Relaxed structures from a DFT study of the reaction SiH2Cl* → SiH2* + Cl* (decomposition of an adsorbed fragment; the group's Cl moves to a surface Ge atom that is three or more bonds from its site, and its Si atom bonds to a surface Ge atom that is two bonds from its site) at the two atoms of one dimer (Ge-SiH2Cl and Ge-Cl) on otherwise clean Ge(001)-2×1, strained by −3.0% in its plane

They can include metastable forms and reference structures, such as a clean host or a free molecule. Learned potentials proposed many of the starting structures, and made any amorphous part.

A slab (Cl2Ge112H34Si), relaxed in r2SCAN+rVV10 with the first 64 atoms held:
149
Lattice="15.5209 0 0 0 15.5209 0 0 0 25" pbc="T T F"
H 1.94 0.792 6
H 5.82 0.792 6
H 9.701 0.792 6
H 13.581 0.792 6
H 1.94 3.088 6
H 5.82 3.088 6
H 9.701 3.088 6
H 13.581 3.088 6
H 1.94 4.672 6
H 5.82 4.672 6
H 9.701 4.672 6
H 13.581 4.672 6
H 1.94 6.969 6
H 5.82 6.969 6
H 9.701 6.969 6
H 13.581 6.969 6
H 1.94 8.552 6
H 5.82 8.552 6
H 9.701 8.552 6
H 13.581 8.552 6
H 1.94 10.849 6
H 5.82 10.849 6
H 9.701 10.849 6
H 13.581 10.849 6
H 1.94 12.433 6
H 5.82 12.433 6
H 9.701 12.433 6
H 13.581 12.433 6
H 1.94 14.729 6
H 5.82 14.729 6
H 9.701 14.729 6
H 13.581 14.729 6
Ge 1.94 1.94 7.026
Ge 5.82 1.94 7.026
Ge 9.701 1.94 7.026
Ge 13.581 1.94 7.026
Ge 1.94 5.82 7.026
Ge 5.82 5.82 7.026
Ge 9.701 5.82 7.026
Ge 13.581 5.82 7.026
Ge 1.94 9.701 7.026
Ge 5.82 9.701 7.026
Ge 9.701 9.701 7.026
Ge 13.581 9.701 7.026
Ge 1.94 13.581 7.026
Ge 5.82 13.581 7.026
Ge 9.701 13.581 7.026
Ge 13.581 13.581 7.026
Ge 0 1.94 8.47
Ge 3.88 1.94 8.47
Ge 7.761 1.94 8.47
Ge 11.641 1.94 8.47
Ge 0 5.82 8.47
Ge 3.88 5.82 8.47
Ge 7.761 5.82 8.47
Ge 11.641 5.82 8.47
Ge 0 9.701 8.47
Ge 3.88 9.701 8.47
Ge 7.761 9.701 8.47
Ge 11.641 9.701 8.47
Ge 0 13.581 8.47
Ge 3.88 13.581 8.47
Ge 7.761 13.581 8.47
Ge 11.641 13.581 8.47
Ge 3.913 -0.001 9.912
Ge 7.73 0 9.917
Ge 11.678 -0.001 9.909
Ge 15.48 0 9.911
Ge 3.921 3.881 9.909
Ge 7.726 3.879 9.908
Ge 11.673 3.879 9.913
Ge 15.496 3.879 9.912
Ge 3.913 7.759 9.915
Ge 7.716 7.76 9.913
Ge 11.666 7.759 9.902
Ge 15.483 7.76 9.907
Ge 3.919 11.641 9.907
Ge 7.725 11.643 9.905
Ge 11.678 11.643 9.909
Ge 15.497 11.643 9.911
Ge 1.933 0 11.273
Ge 9.711 -0.001 11.284
Ge 1.95 3.884 11.278
Ge 9.697 3.888 11.277
Ge 1.932 7.761 11.276
Ge 9.697 7.755 11.268
Ge 1.95 11.64 11.279
Ge 9.701 11.64 11.265
Ge 5.818 -0.001 11.439
Ge 13.576 0.001 11.436
Ge 5.823 3.885 11.43
Ge 13.586 3.872 11.43
Ge 5.813 7.758 11.449
Ge 13.568 7.76 11.417
Ge 5.822 11.637 11.426
Ge 13.587 11.651 11.43
Ge 1.94 1.94 12.698
Ge 9.703 1.945 12.7
Ge 1.934 5.825 12.705
Ge 9.651 5.822 12.692
Ge 1.936 9.699 12.704
Ge 9.666 9.703 12.667
Ge 1.939 13.583 12.7
Ge 9.695 13.571 12.703
Ge 5.815 1.941 12.914
Ge 13.58 1.943 12.927
Ge 5.826 5.814 12.933
Ge 13.602 5.818 12.899
Ge 5.823 9.707 12.922
Ge 13.608 9.704 12.896
Ge 5.814 13.577 12.915
Ge 13.578 13.579 12.928
Ge 11.566 5.819 14.239
Ge 11.567 9.702 14.226
Ge 0.07 1.798 14.305
Ge 11.572 1.792 14.315
Ge 3.811 2.081 14.304
Ge 7.823 2.075 14.294
Ge 3.812 5.682 14.305
Ge 7.838 5.709 14.316
Ge 0.065 5.96 14.317
Ge 0.069 9.557 14.317
Ge 3.813 9.837 14.303
Ge 7.85 9.803 14.273
Ge 3.812 13.439 14.305
Ge 7.817 13.442 14.305
Ge 0.068 13.72 14.306
Ge 11.568 13.731 14.314
Ge 2.906 -0.001 15.123
Ge 8.731 -0.001 15.119
Ge 0.977 3.878 15.126
Ge 2.903 7.759 15.127
Ge 0.976 11.64 15.128
Ge 10.59 3.822 15.167
Ge 10.595 11.696 15.163
Ge 8.325 7.769 15.523
Ge 10.812 7.765 15.483
Ge 0.536 -0.001 15.978
Ge 11.1 0.001 15.982
Ge 3.345 3.883 15.978
Ge 8.219 3.877 15.984
Ge 0.529 7.759 15.994
Ge 3.347 11.636 15.976
Ge 8.22 11.616 15.962
Cl 11.672 7.786 17.498
H 6.131 8.344 17.75
Si 7.58 8.014 17.763
H 8.326 9.087 18.458
Cl 7.818 6.271 18.834

A slab (Cl2Ge112H36Si), relaxed in r2SCAN+rVV10 with the first 64 atoms held:
151
Lattice="15.5209 0 0 0 15.5209 0 0 0 25" pbc="T T F"
H 1.94 0.792 6
H 5.82 0.792 6
H 9.701 0.792 6
H 13.581 0.792 6
H 1.94 3.088 6
H 5.82 3.088 6
H 9.701 3.088 6
H 13.581 3.088 6
H 1.94 4.672 6
H 5.82 4.672 6
H 9.701 4.672 6
H 13.581 4.672 6
H 1.94 6.968 6
H 5.82 6.968 6
H 9.701 6.968 6
H 13.581 6.968 6
H 1.94 8.552 6
H 5.82 8.552 6
H 9.701 8.552 6
H 13.581 8.552 6
H 1.94 10.849 6
H 5.82 10.849 6
H 9.701 10.849 6
H 13.581 10.849 6
H 1.94 12.433 6
H 5.82 12.433 6
H 9.701 12.433 6
H 13.581 12.433 6
H 1.94 14.729 6
H 5.82 14.729 6
H 9.701 14.729 6
H 13.581 14.729 6
Ge 1.94 1.94 7.026
Ge 5.82 1.94 7.026
Ge 9.701 1.94 7.026
Ge 13.581 1.94 7.026
Ge 1.94 5.82 7.026
Ge 5.82 5.82 7.026
Ge 9.701 5.82 7.026
Ge 13.581 5.82 7.026
Ge 1.94 9.701 7.026
Ge 5.82 9.701 7.026
Ge 9.701 9.701 7.026
Ge 13.581 9.701 7.026
Ge 1.94 13.581 7.026
Ge 5.82 13.581 7.026
Ge 9.701 13.581 7.026
Ge 13.581 13.581 7.026
Ge 0 1.94 8.47
Ge 3.88 1.94 8.47
Ge 7.76 1.94 8.47
Ge 11.641 1.94 8.47
Ge 0 5.82 8.47
Ge 3.88 5.82 8.47
Ge 7.76 5.82 8.47
Ge 11.641 5.82 8.47
Ge 0 9.701 8.47
Ge 3.88 9.701 8.47
Ge 7.76 9.701 8.47
Ge 11.641 9.701 8.47
Ge 0 13.581 8.47
Ge 3.88 13.581 8.47
Ge 7.76 13.581 8.47
Ge 11.641 13.581 8.47
Ge 3.896 0.004 9.924
Ge 7.721 0.003 9.917
Ge 11.648 0.006 9.927
Ge 15.458 0 9.919
Ge 3.918 3.871 9.903
Ge 7.736 3.876 9.896
Ge 11.701 3.862 9.894
Ge 15.506 3.875 9.905
Ge 3.907 7.767 9.903
Ge 7.721 7.764 9.908
Ge 11.688 7.778 9.889
Ge 15.494 7.764 9.909
Ge 3.921 11.638 9.918
Ge 7.738 11.639 9.907
Ge 11.659 11.635 9.93
Ge 15.478 11.644 9.91
Ge 9.722 3.833 11.23
Ge 9.716 7.805 11.235
Ge 1.912 -0.001 11.29
Ge 9.67 0.022 11.318
Ge 1.953 3.889 11.277
Ge 1.942 7.758 11.279
Ge 1.935 11.638 11.268
Ge 9.68 11.617 11.318
Ge 5.817 0.015 11.446
Ge 5.83 3.871 11.407
Ge 13.605 3.851 11.422
Ge 5.807 7.771 11.425
Ge 13.585 7.778 11.418
Ge 5.847 11.63 11.436
Ge 13.579 11.653 11.447
Ge 13.554 15.515 11.457
Ge 9.84 5.818 12.516
Ge 1.931 1.951 12.707
Ge 2.018 5.818 12.697
Ge 1.958 9.707 12.682
Ge 1.942 13.569 12.707
Ge 9.765 13.579 12.705
Ge 9.677 1.966 12.758
Ge 9.671 9.673 12.763
Ge 5.819 1.957 12.944
Ge 5.812 5.811 12.863
Ge 13.628 5.813 12.855
Ge 5.805 9.7 12.945
Ge 13.537 9.707 12.925
Ge 5.802 13.581 12.907
Ge 13.551 1.939 12.95
Ge 13.544 13.578 12.961
Ge 7.961 5.814 13.944
Ge 0.104 5.833 14.239
Ge 11.605 5.791 14.172
Ge 0.056 1.787 14.321
Ge 11.524 1.855 14.331
Ge 3.803 2.088 14.315
Ge 3.845 5.693 14.312
Ge 0.061 9.674 14.253
Ge 3.778 9.844 14.287
Ge 11.528 9.818 14.333
Ge 3.812 13.443 14.32
Ge 7.829 13.578 14.284
Ge 0.06 13.718 14.31
Ge 7.798 2.052 14.415
Ge 7.782 9.596 14.413
Ge 11.538 13.577 14.374
Ge 2.898 0.005 15.128
Ge 8.89 0.028 15.223
Ge 1.045 3.819 15.166
Ge 8.885 11.608 15.23
Ge 1.032 11.686 15.166
Ge 3.251 7.772 15.438
Ge 10.987 3.899 15.532
Ge 10.944 7.733 15.451
Ge 8.512 4.113 15.595
Ge 8.461 7.526 15.595
Ge 0.766 7.754 15.557
Ge 3.418 3.895 16.003
Ge 3.407 11.628 16
Ge 11.249 11.673 15.986
Ge 0.532 15.509 15.98
Ge 11.252 15.499 15.961
H 11.567 3.989 16.95
H 0.195 7.74 16.978
H 6.192 5.782 17.066
Si 7.677 5.806 17.135
Cl 11.801 7.592 17.467
Cl 3.985 7.839 17.508
H 8.118 5.816 18.556

A slab (Cl2Ge112H34Si), relaxed in r2SCAN+rVV10 with the first 64 atoms held:
149
Lattice="15.5209 0 0 0 15.5209 0 0 0 25" pbc="T T F"
H 1.94 0.792 6
H 5.82 0.792 6
H 9.701 0.792 6
H 13.581 0.792 6
H 1.94 3.088 6
H 5.82 3.088 6
H 9.701 3.088 6
H 13.581 3.088 6
H 1.94 4.672 6
H 5.82 4.672 6
H 9.701 4.672 6
H 13.581 4.672 6
H 1.94 6.968 6
H 5.82 6.968 6
H 9.701 6.968 6
H 13.581 6.968 6
H 1.94 8.552 6
H 5.82 8.552 6
H 9.701 8.552 6
H 13.581 8.552 6
H 1.94 10.849 6
H 5.82 10.849 6
H 9.701 10.849 6
H 13.581 10.849 6
H 1.94 12.433 6
H 5.82 12.433 6
H 9.701 12.433 6
H 13.581 12.433 6
H 1.94 14.729 6
H 5.82 14.729 6
H 9.701 14.729 6
H 13.581 14.729 6
Ge 1.94 1.94 7.026
Ge 5.82 1.94 7.026
Ge 9.701 1.94 7.026
Ge 13.581 1.94 7.026
Ge 1.94 5.82 7.026
Ge 5.82 5.82 7.026
Ge 9.701 5.82 7.026
Ge 13.581 5.82 7.026
Ge 1.94 9.701 7.026
Ge 5.82 9.701 7.026
Ge 9.701 9.701 7.026
Ge 13.581 9.701 7.026
Ge 1.94 13.581 7.026
Ge 5.82 13.581 7.026
Ge 9.701 13.581 7.026
Ge 13.581 13.581 7.026
Ge 0 1.94 8.47
Ge 3.88 1.94 8.47
Ge 7.76 1.94 8.47
Ge 11.641 1.94 8.47
Ge 0 5.82 8.47
Ge 3.88 5.82 8.47
Ge 7.76 5.82 8.47
Ge 11.641 5.82 8.47
Ge 0 9.701 8.47
Ge 3.88 9.701 8.47
Ge 7.76 9.701 8.47
Ge 11.641 9.701 8.47
Ge 0 13.581 8.47
Ge 3.88 13.581 8.47
Ge 7.76 13.581 8.47
Ge 11.641 13.581 8.47
Ge 3.9 0.004 9.921
Ge 7.724 0.004 9.92
Ge 11.647 0.007 9.929
Ge 15.46 0 9.917
Ge 3.917 3.872 9.905
Ge 7.737 3.875 9.898
Ge 11.7 3.86 9.897
Ge 15.506 3.876 9.907
Ge 3.902 7.768 9.906
Ge 7.715 7.765 9.908
Ge 11.686 7.778 9.889
Ge 15.492 7.764 9.91
Ge 3.92 11.637 9.919
Ge 7.737 11.64 9.905
Ge 11.661 11.635 9.928
Ge 15.481 11.643 9.91
Ge 9.723 3.83 11.237
Ge 9.712 7.807 11.232
Ge 1.916 0 11.283
Ge 9.674 0.03 11.327
Ge 1.953 3.895 11.283
Ge 1.936 7.758 11.287
Ge 1.935 11.636 11.273
Ge 9.68 11.617 11.31
Ge 5.818 0.013 11.446
Ge 5.831 3.869 11.407
Ge 13.605 3.85 11.423
Ge 5.801 7.772 11.426
Ge 13.582 7.776 11.418
Ge 5.848 11.631 11.433
Ge 13.581 11.652 11.443
Ge 13.555 15.512 11.453
Ge 9.838 5.818 12.515
Ge 1.93 1.949 12.7
Ge 2.025 5.827 12.715
Ge 1.96 9.702 12.696
Ge 1.942 13.573 12.702
Ge 9.767 13.577 12.696
Ge 9.671 1.978 12.787
Ge 9.67 9.675 12.758
Ge 13.557 1.934 12.948
Ge 5.819 1.954 12.945
Ge 5.813 5.809 12.862
Ge 13.624 5.813 12.856
Ge 5.805 9.705 12.944
Ge 13.535 9.706 12.922
Ge 5.802 13.58 12.906
Ge 13.547 13.575 12.957
Ge 7.959 5.821 13.943
Ge 11.606 5.766 14.176
Ge 0.061 1.785 14.315
Ge 11.544 1.846 14.347
Ge 3.799 2.089 14.309
Ge 3.859 5.687 14.323
Ge 0.091 5.851 14.252
Ge 0.047 9.656 14.267
Ge 3.786 9.85 14.293
Ge 11.526 9.809 14.326
Ge 3.811 13.439 14.318
Ge 7.834 13.583 14.275
Ge 0.063 13.718 14.303
Ge 7.781 2.066 14.443
Ge 7.782 9.599 14.411
Ge 11.54 13.563 14.362
Ge 2.896 0.004 15.121
Ge 8.886 0.038 15.218
Ge 1.035 3.826 15.153
Ge 8.891 11.613 15.224
Ge 1.021 11.677 15.153
Ge 10.947 7.721 15.44
Ge 3.277 7.773 15.444
Ge 11.018 3.889 15.591
Ge 8.525 4.128 15.601
Ge 8.463 7.531 15.595
Ge 0.764 7.752 15.608
Ge 11.25 15.478 15.949
Ge 3.407 3.887 16.004
Ge 3.393 11.631 16.002
Ge 11.254 11.663 15.982
Ge 0.531 15.508 15.977
H 6.187 5.792 17.062
Si 7.672 5.814 17.135
Cl 11.799 7.6 17.458
Cl 4.059 7.858 17.495
H 8.11 5.833 18.556

A slab (Cl2Ge112H34Si), relaxed in r2SCAN+rVV10 with the first 64 atoms held:
149
Lattice="15.5209 0 0 0 15.5209 0 0 0 25" pbc="T T F"
H 1.94 0.792 6
H 5.82 0.792 6
H 9.701 0.792 6
H 13.581 0.792 6
H 1.94 3.088 6
H 5.82 3.088 6
H 9.701 3.088 6
H 13.581 3.088 6
H 1.94 4.672 6
H 5.82 4.672 6
H 9.701 4.672 6
H 13.581 4.672 6
H 1.94 6.968 6
H 5.82 6.968 6
H 9.701 6.968 6
H 13.581 6.968 6
H 1.94 8.552 6
H 5.82 8.552 6
H 9.701 8.552 6
H 13.581 8.552 6
H 1.94 10.849 6
H 5.82 10.849 6
H 9.701 10.849 6
H 13.581 10.849 6
H 1.94 12.433 6
H 5.82 12.433 6
H 9.701 12.433 6
H 13.581 12.433 6
H 1.94 14.729 6
H 5.82 14.729 6
H 9.701 14.729 6
H 13.581 14.729 6
Ge 1.94 1.94 7.026
Ge 5.82 1.94 7.026
Ge 9.701 1.94 7.026
Ge 13.581 1.94 7.026
Ge 1.94 5.82 7.026
Ge 5.82 5.82 7.026
Ge 9.701 5.82 7.026
Ge 13.581 5.82 7.026
Ge 1.94 9.701 7.026
Ge 5.82 9.701 7.026
Ge 9.701 9.701 7.026
Ge 13.581 9.701 7.026
Ge 1.94 13.581 7.026
Ge 5.82 13.581 7.026
Ge 9.701 13.581 7.026
Ge 13.581 13.581 7.026
Ge 0 1.94 8.47
Ge 3.88 1.94 8.47
Ge 7.76 1.94 8.47
Ge 11.641 1.94 8.47
Ge 0 5.82 8.47
Ge 3.88 5.82 8.47
Ge 7.76 5.82 8.47
Ge 11.641 5.82 8.47
Ge 0 9.701 8.47
Ge 3.88 9.701 8.47
Ge 7.76 9.701 8.47
Ge 11.641 9.701 8.47
Ge 0 13.581 8.47
Ge 3.88 13.581 8.47
Ge 7.76 13.581 8.47
Ge 11.641 13.581 8.47
Ge 3.905 0.004 9.922
Ge 7.714 0.003 9.929
Ge 11.628 0.008 9.923
Ge 15.459 0 9.922
Ge 3.926 3.874 9.907
Ge 7.74 3.877 9.891
Ge 11.716 3.866 9.894
Ge 15.515 3.881 9.907
Ge 3.896 7.765 9.905
Ge 7.728 7.765 9.911
Ge 11.687 7.773 9.885
Ge 15.478 7.76 9.922
Ge 3.933 11.639 9.927
Ge 7.742 11.641 9.908
Ge 11.665 11.632 9.935
Ge 15.495 11.64 9.915
Ge 9.732 3.834 11.211
Ge 9.729 7.81 11.237
Ge 9.671 0.027 11.332
Ge 1.962 3.884 11.281
Ge 1.931 7.758 11.286
Ge 1.951 11.641 11.28
Ge 9.684 11.624 11.314
Ge 1.918 15.515 11.278
Ge 13.532 0.003 11.436
Ge 5.839 3.856 11.41
Ge 13.619 3.873 11.425
Ge 5.802 7.777 11.413
Ge 13.559 7.765 11.435
Ge 13.59 11.631 11.442
Ge 5.807 0.012 11.467
Ge 5.855 11.644 11.452
Ge 9.835 5.811 12.504
Ge 1.917 1.938 12.694
Ge 1.97 5.819 12.719
Ge 1.924 9.702 12.704
Ge 9.672 9.676 12.744
Ge 1.935 13.579 12.713
Ge 9.672 13.582 12.708
Ge 9.624 1.99 12.751
Ge 13.538 1.941 12.948
Ge 5.812 5.816 12.867
Ge 13.593 5.809 12.931
Ge 13.545 13.577 12.942
Ge 5.84 1.964 12.986
Ge 5.82 9.692 12.956
Ge 13.542 9.692 12.967
Ge 5.837 13.588 12.966
Ge 7.958 5.805 13.941
Ge 11.541 5.662 14.216
Ge 0.049 1.798 14.304
Ge 3.785 2.072 14.298
Ge 11.515 2.161 14.307
Ge 3.852 5.671 14.328
Ge 0.083 5.952 14.306
Ge 0.056 9.552 14.314
Ge 3.793 9.835 14.306
Ge 11.509 9.83 14.323
Ge 3.809 13.43 14.322
Ge 11.531 13.414 14.315
Ge 0.049 13.709 14.304
Ge 7.865 13.684 14.325
Ge 7.831 1.989 14.436
Ge 7.827 9.642 14.357
Ge 10.566 0.021 15.12
Ge 0.985 3.87 15.135
Ge 2.904 7.748 15.131
Ge 0.974 11.633 15.134
Ge 2.883 15.512 15.133
Ge 10.88 7.703 15.464
Ge 8.582 4.116 15.639
Ge 8.412 7.546 15.629
Ge 8.615 11.665 15.595
Ge 8.259 0.027 16.012
Ge 3.351 3.864 15.995
Ge 0.537 7.746 15.998
Ge 3.34 11.632 16.005
Ge 0.515 15.512 15.982
Ge 11.096 3.967 16.057
Ge 11.121 11.627 16.089
H 6.108 5.818 16.992
Si 7.594 5.794 17.118
Cl 11.758 7.616 17.468
Cl 7.494 11.652 17.49
H 7.959 5.86 18.559

A slab (Cl2Ge112H34Si), relaxed in r2SCAN+rVV10 with the first 64 atoms held:
149
Lattice="15.5209 0 0 0 15.5209 0 0 0 25" pbc="T T F"
H 1.94 0.792 6
H 5.82 0.792 6
H 9.701 0.792 6
H 13.581 0.792 6
H 1.94 3.088 6
H 5.82 3.088 6
H 9.701 3.088 6
H 13.581 3.088 6
H 1.94 4.672 6
H 5.82 4.672 6
H 9.701 4.672 6
H 13.581 4.672 6
H 1.94 6.968 6
H 5.82 6.968 6
H 9.701 6.968 6
H 13.581 6.968 6
H 1.94 8.552 6
H 5.82 8.552 6
H 9.701 8.552 6
H 13.581 8.552 6
H 1.94 10.849 6
H 5.82 10.849 6
H 9.701 10.849 6
H 13.581 10.849 6
H 1.94 12.433 6
H 5.82 12.433 6
H 9.701 12.433 6
H 13.581 12.433 6
H 1.94 14.729 6
H 5.82 14.729 6
H 9.701 14.729 6
H 13.581 14.729 6
Ge 1.94 1.94 7.026
Ge 5.82 1.94 7.026
Ge 9.701 1.94 7.026
Ge 13.581 1.94 7.026
Ge 1.94 5.82 7.026
Ge 5.82 5.82 7.026
Ge 9.701 5.82 7.026
Ge 13.581 5.82 7.026
Ge 1.94 9.701 7.026
Ge 5.82 9.701 7.026
Ge 9.701 9.701 7.026
Ge 13.581 9.701 7.026
Ge 1.94 13.581 7.026
Ge 5.82 13.581 7.026
Ge 9.701 13.581 7.026
Ge 13.581 13.581 7.026
Ge 0 1.94 8.47
Ge 3.88 1.94 8.47
Ge 7.76 1.94 8.47
Ge 11.641 1.94 8.47
Ge 0 5.82 8.47
Ge 3.88 5.82 8.47
Ge 7.76 5.82 8.47
Ge 11.641 5.82 8.47
Ge 0 9.701 8.47
Ge 3.88 9.701 8.47
Ge 7.76 9.701 8.47
Ge 11.641 9.701 8.47
Ge 0 13.581 8.47
Ge 3.88 13.581 8.47
Ge 7.76 13.581 8.47
Ge 11.641 13.581 8.47
Ge 7.713 -0.001 9.927
Ge 15.462 -0.001 9.919
Ge 3.921 3.882 9.925
Ge 7.735 3.884 9.908
Ge 11.663 3.887 9.937
Ge 15.488 3.882 9.905
Ge 11.683 7.742 9.893
Ge 3.893 7.755 9.904
Ge 7.719 7.76 9.912
Ge 15.478 7.761 9.918
Ge 0 11.643 9.905
Ge 3.923 11.647 9.91
Ge 7.745 11.646 9.9
Ge 11.72 11.653 9.897
Ge 3.906 15.514 9.917
Ge 11.633 15.512 9.925
Ge 9.714 7.731 11.239
Ge 9.74 11.694 11.222
Ge 1.933 3.892 11.274
Ge 9.68 3.914 11.313
Ge 1.93 7.759 11.282
Ge 1.959 11.621 11.287
Ge 1.923 15.513 11.273
Ge 9.666 15.486 11.33
Ge 5.846 3.889 11.447
Ge 13.594 3.893 11.44
Ge 5.797 7.756 11.421
Ge 13.564 7.759 11.435
Ge 13.628 11.639 11.422
Ge 5.835 11.655 11.415
Ge 13.541 15.519 11.437
Ge 5.806 15.501 11.462
Ge 9.851 9.72 12.522
Ge 1.931 1.94 12.676
Ge 9.701 1.947 12.696
Ge 1.936 5.817 12.7
Ge 2.002 9.691 12.711
Ge 1.93 13.573 12.698
Ge 9.665 5.856 12.757
Ge 9.638 13.539 12.772
Ge 5.82 1.941 12.942
Ge 13.574 1.944 12.943
Ge 5.805 9.712 12.899
Ge 13.62 9.709 12.943
Ge 13.556 13.571 12.944
Ge 5.783 5.837 12.962
Ge 13.571 5.826 12.97
Ge 5.854 13.556 12.988
Ge 7.966 9.727 13.945
Ge 11.567 9.872 14.231
Ge 0.08 1.814 14.296
Ge 7.844 1.778 14.309
Ge 3.788 2.09 14.289
Ge 11.556 2.084 14.314
Ge 3.754 5.735 14.299
Ge 11.523 5.74 14.316
Ge 0.077 6.001 14.319
Ge 0.12 9.526 14.294
Ge 3.821 9.766 14.328
Ge 3.802 13.411 14.3
Ge 11.547 13.377 14.319
Ge 0.061 13.703 14.307
Ge 7.776 5.943 14.395
Ge 7.839 13.518 14.451
Ge 1.021 3.901 15.134
Ge 1.035 11.62 15.132
Ge 2.871 15.512 15.122
Ge 10.631 15.494 15.121
Ge 8.79 3.857 15.199
Ge 3.054 7.749 15.535
Ge 10.917 7.843 15.456
Ge 8.441 8.013 15.627
Ge 8.602 11.416 15.629
Ge 3.368 3.904 15.996
Ge 11.151 3.907 16.021
Ge 3.379 11.615 16.004
Ge 11.121 11.574 16.039
Ge 0.52 15.519 15.994
Ge 8.301 15.479 15.997
Ge 0.546 7.77 16.063
H 6.125 9.758 16.958
Si 7.603 9.759 17.115
Cl 4.093 7.652 17.482
Cl 11.766 7.898 17.475
H 7.956 9.698 18.559

A slab (Cl2Ge112H34Si), relaxed in r2SCAN+rVV10 with the first 64 atoms held:
149
Lattice="15.5209 0 0 0 15.5209 0 0 0 25" pbc="T T F"
H 1.94 0.792 6
H 5.82 0.792 6
H 9.701 0.792 6
H 13.581 0.792 6
H 1.94 3.088 6
H 5.82 3.088 6
H 9.701 3.088 6
H 13.581 3.088 6
H 1.94 4.672 6
H 5.82 4.672 6
H 9.701 4.672 6
H 13.581 4.672 6
H 1.94 6.969 6
H 5.82 6.969 6
H 9.701 6.969 6
H 13.581 6.969 6
H 1.94 8.552 6
H 5.82 8.552 6
H 9.701 8.552 6
H 13.581 8.552 6
H 1.94 10.849 6
H 5.82 10.849 6
H 9.701 10.849 6
H 13.581 10.849 6
H 1.94 12.433 6
H 5.82 12.433 6
H 9.701 12.433 6
H 13.581 12.433 6
H 1.94 14.729 6
H 5.82 14.729 6
H 9.701 14.729 6
H 13.581 14.729 6
Ge 1.94 1.94 7.026
Ge 5.82 1.94 7.026
Ge 9.701 1.94 7.026
Ge 13.581 1.94 7.026
Ge 1.94 5.82 7.026
Ge 5.82 5.82 7.026
Ge 9.701 5.82 7.026
Ge 13.581 5.82 7.026
Ge 1.94 9.701 7.026
Ge 5.82 9.701 7.026
Ge 9.701 9.701 7.026
Ge 13.581 9.701 7.026
Ge 1.94 13.581 7.026
Ge 5.82 13.581 7.026
Ge 9.701 13.581 7.026
Ge 13.581 13.581 7.026
Ge 0 1.94 8.47
Ge 3.88 1.94 8.47
Ge 7.761 1.94 8.47
Ge 11.641 1.94 8.47
Ge 0 5.82 8.47
Ge 3.88 5.82 8.47
Ge 7.761 5.82 8.47
Ge 11.641 5.82 8.47
Ge 0 9.701 8.47
Ge 3.88 9.701 8.47
Ge 7.761 9.701 8.47
Ge 11.641 9.701 8.47
Ge 0 13.581 8.47
Ge 3.88 13.581 8.47
Ge 7.761 13.581 8.47
Ge 11.641 13.581 8.47
Ge 7.704 0 9.922
Ge 15.462 0.002 9.914
Ge 3.932 3.883 9.922
Ge 7.74 3.879 9.911
Ge 11.669 3.886 9.934
Ge 15.49 3.881 9.911
Ge 11.679 7.744 9.892
Ge 3.89 7.753 9.899
Ge 7.716 7.758 9.907
Ge 15.476 7.758 9.912
Ge -0.001 11.643 9.905
Ge 3.931 11.65 9.905
Ge 7.744 11.644 9.9
Ge 11.714 11.655 9.892
Ge 3.903 15.518 9.917
Ge 11.634 15.515 9.92
Ge 9.707 7.715 11.24
Ge 9.741 11.675 11.228
Ge 1.918 0.001 11.274
Ge 1.947 3.881 11.273
Ge 9.687 3.898 11.318
Ge 1.926 7.762 11.279
Ge 1.968 11.64 11.282
Ge 9.662 15.489 11.315
Ge 13.543 0.009 11.431
Ge 5.852 3.882 11.448
Ge 13.592 3.887 11.447
Ge 5.791 7.748 11.407
Ge 13.567 7.744 11.43
Ge 13.618 11.647 11.417
Ge 5.838 11.667 11.416
Ge 5.8 15.512 11.461
Ge 9.836 9.699 12.536
Ge 1.934 1.941 12.697
Ge 9.696 1.931 12.714
Ge 1.915 5.819 12.701
Ge 1.98 9.699 12.71
Ge 9.613 13.541 12.745
Ge 1.921 13.585 12.702
Ge 9.654 5.84 12.761
Ge 5.804 9.702 12.841
Ge 5.814 1.943 12.937
Ge 13.571 1.941 12.931
Ge 5.802 5.834 12.934
Ge 13.55 5.821 12.947
Ge 13.651 9.703 12.882
Ge 13.589 13.583 12.905
Ge 5.832 13.571 12.965
Ge 7.936 9.718 13.947
Ge 11.616 9.704 14.191
Ge 0.065 1.808 14.305
Ge 7.83 1.808 14.319
Ge 3.799 2.084 14.311
Ge 11.567 2.102 14.33
Ge 3.787 5.686 14.299
Ge 11.514 5.707 14.313
Ge 0.049 5.973 14.318
Ge 0.103 9.566 14.305
Ge 3.858 9.845 14.319
Ge 3.796 13.448 14.301
Ge 11.552 13.576 14.25
Ge 0.057 13.724 14.319
Ge 7.766 5.927 14.414
Ge 7.814 13.628 14.431
Ge 2.887 0.003 15.127
Ge 0.966 3.891 15.126
Ge 2.912 7.774 15.124
Ge 0.984 11.649 15.131
Ge 10.598 0.06 15.176
Ge 8.78 3.863 15.205
Ge 10.931 7.767 15.466
Ge 10.855 11.605 15.488
Ge 8.453 8.007 15.593
Ge 8.368 11.469 15.577
Ge 0.519 0.011 15.984
Ge 8.243 0 16.021
Ge 3.335 3.89 15.979
Ge 11.155 3.91 16.009
Ge 0.54 7.773 15.991
Ge 3.357 11.653 15.98
H 6.229 9.698 17.194
Si 7.719 9.725 17.159
Cl 11.762 7.794 17.489
Cl 11.732 11.655 17.489
H 8.247 9.726 18.549
